Calculated properties

Compound, Case, Method, Remark, Result
"near-interfacial V_O in an amorphous Al2O3/InGaZn4O7 bilayer, both layers amorphous", "2.1 Å from interface 2 in a-Al2O3, coordinated by 3 Al", hybrid DFT (HSE06), one site in one model, "net magnetic moment (spin only) in charge state 0 0.00 Bohr magnetons; d_min(Al–Al) across the vacancy, q = 0 2.56 Å"
W-substitutional Rh in freestanding ML 2H-WSe2, -, hybrid DFT (HSE06), "such sites, shapes and spins missed their lab check", "spin magnetic moment per supercell, charge state 0 1 Bohr magnetons; nearest-neighbour Rh–Se distance in charge state 0 2.38 Å; Bader charge of the Rh atom in charge state 0 0.07 e; spin magnetic moment per supercell, charge state -1 0.0 Bohr magnetons; nearest-neighbour Rh–Se distance in charge state -1 2.40 Å; Bader charge of the Rh atom in charge state -1 0.07 e"
Si dangling bond (three O back bonds) near the SiO2/Si(001) interface (model 3), at a depth of 3.6 Å in amorphous SiO2 from interface 2, hybrid DFT (HSE06), one site in one model, "net magnetic moment (spin only) in charge state 0 1 Bohr magnetons; shortest bond length of the Si atom, to O, charge state 0 1.621 Å; intrinsic atomic orbital charge, Si atom, q = 0 1.40 e; Hirshfeld spin moment of the Si atom carrying the most spin, charge state 0 0.70 Bohr magnetons"
"C vacancy near the SiO2/4H-SiC interface, with SiO2 on both polar faces", "SiO2 on C-face 4H-SiC(000-1), interface 2, 0.6 Å deep in the 4H-SiC, site with 4 Si neighbours", hybrid DFT (HSE06), one site in one model, "net magnetic moment (spin only) in charge state -1 1 Bohr magnetons; d_min(Si–Si) across the vacancy, q = -1 2.39 Å; Hirshfeld spin moment of the Si atom carrying the most spin, charge state -1 0.24 Bohr magnetons"
a Si vacancy near the interface of pseudomorphic Si0.75Ge0.25 on Si(001), "7.6 Å into the Si0.75Ge0.25 from interface 1, at a site bonded to 1 Ge + 3 Si", hybrid DFT (HSE06), one site in one model, net magnetic moment (spin only) in charge state +2 0.00 Bohr magnetons; closest Si···Ge approach across the vacancy at charge state +2 3.50 Å
Mo-substitutional Cu in freestanding ML 2H-MoS2, -, hybrid DFT (HSE06), "the spin is unsure; such sites, shapes and spins missed their lab check", "spin magnetic moment per supercell, charge state +1 2 Bohr magnetons"
interstitial O near the interface of amorphous SiO2 on amorphous InGaZnO4, "3.0 Å into the amorphous InGaZnO4 from interface 2, bonded to 1 In + 1 O at charge +1, bonded to 3 In at charge -2", hybrid DFT (HSE06), one site in one model, "net magnetic moment (spin only) in charge state +1 1 Bohr magnetons; nearest-neighbor distance of the O atom, to O, charge state +1 1.297 Å; intrinsic atomic orbital charge, O atom, q = +1 -0.25 e; Hirshfeld spin moment of the O atom carrying the most spin, charge state +1 0.53 Bohr magnetons"
near-interface Ga vacancy in a pseudomorphic Al0.5Ga0.5N/GaN(0001) heterostructure, "6.0-Å depth in Al0.5Ga0.5N relative to interface 2, where Al0.5Ga0.5N meets the (000-1) N-face of GaN, 4 bonds to N", hybrid DFT (HSE06), one site in one model; the defect moves or rebonds away from this site, "net magnetic moment (spin only) in charge state +3 0.00 Bohr magnetons; d_min(N–N) across the vacancy, q = +3 1.26 Å"